Compound, Symmetry, Method, Remark, Result
Pd5PtAg4, P4/mmm, r2SCAN meta-GGA, -, permittivity at 633 nm (ε1) -9.5; permittivity at 633 nm (ε2) 16
rhombohedral NbHS2, R3m, HSE06 hybrid DFT, -, calculated least direct gap 2.75 eV; calculated band gap with spin-orbit coupling 2.36 eV
monoclinic BaEuI4, C2/c, r²SCAN+rVV10, -, "sizes of spin moments (with spin-orbit coupling, Eu) 6.90 μB; net spin moment (with spin-orbit coupling) 6.98 μB per formula unit"
Ti3ZnC, Pm-3m, r2SCAN meta-GGA, "metallic, and in good metals electrons carry most of the heat", electronic thermal conductivity by Wiedemann Franz at 300 K 23 W/(m K); bulk over shear modulus 1.37; longitudinal sound speed 7.84 km/s; transverse sound speed 4.77 km/s; mean sound speed 5.27 km/s; Debye temperature 647 K; minimum lattice thermal conductivity 1.6 W/(m K)
orthorhombic Mg2Ni3Si5, Cmc2_1, r2SCAN meta-GGA, -, plasma frequency 3.88 eV; rms Fermi velocity 5.42 ×10⁵ m/s; resistivity times mean free path 19.0 ×10⁻¹⁶ Ω m²; lowest plasma frequency 2.33 eV; highest plasma frequency 5.28 eV; resistivity times mean free path along best axis 10.5 ×10⁻¹⁶ Ω m²
hexagonal Ti5Ge, P-62m, r2SCAN meta-GGA, -, log moment slope with log volume 9.44; hydrostatic bulk modulus 122 GPa
tetragonal SrNiRhSb2, P4/nmm, r2SCAN meta-GGA, -, absorption of a small sphere in water (400 to 700 nm) 29 μm²/μm³; absorption of a small sphere in water (700 to 1350 nm) 7.9 μm²/μm³
orthorhombic La2TmCuS5, Cmc2_1, r2SCAN meta-GGA, -, volume 21.8 Å³/atom
orthorhombic MgMnHfSe4, Imma, r2SCAN meta-GGA, -, "electrons per atom (filled shells, Mn 3d) 5.3; band centre from the valence band top (filled shells, Mn 3d) -3.07 eV; electrons per atom (filled shells, Hf 5d) 2.5; electrons per atom (filled shells, Se 4p) 4.9; band centre from the valence band top (filled shells, Se 4p) -3.08 eV"
orthorhombic Sr4ZnGa3, Imm2, r2SCAN meta-GGA, -, interband ε2 (0.5 eV) 43; interband ε2 (0.75 eV) 27; interband ε2 (1 eV) 20; interband ε2 (1.25 eV) 16; interband ε2 (1.5 eV) 15; interband ε2 (2 eV) 14
monoclinic PtSn2, P2_1/c, r2SCAN meta-GGA, -, interband ε2 (0.5 eV) 67; interband ε2 (0.75 eV) 42; interband ε2 (1 eV) 33; interband ε2 (1.25 eV) 25; interband ε2 (1.5 eV) 18; interband ε2 (2 eV) 16
trigonal cesium hexafluororhenate(IV), P-3m1, r2SCAN meta-GGA, -, mean Bader basin volume (Cs) 33.2 Å³; mean Bader basin volume (Re) 11.6 Å³; mean Bader basin volume (F) 15.4 Å³
hexagonal BaNiCuSi, P-6m2, r2SCAN meta-GGA, -, calculated band gap 0.00 eV
monoclinic La4Ir2Au5, P2/m, r2SCAN meta-GGA, -, states at the Fermi level 0.47 per eV per atom
Sr2CaCu2, P4/mbm, r2SCAN meta-GGA, -, mean Bader basin volume (Sr) 23.8 Å³; mean Bader basin volume (Ca) 28.9 Å³; mean Bader basin volume (Cu) 37.0 Å³
Zr3Au4Sn4, I-42m, r²SCAN+SOC, -, valence spin splitting 8 meV; valence spin splitting coefficient α 0.27 eV Å; conduction spin splitting 33 meV; conduction spin splitting coefficient α 0.29 eV Å